With PET-OMat-S (machine-learned potential), we obtain for the (100) surface of barium strontium iron oxide (Ba₂SrFeO₆) (I4/m) (slab thickness = 8.8 Å) a surface energy γ of 0.9 J/m2.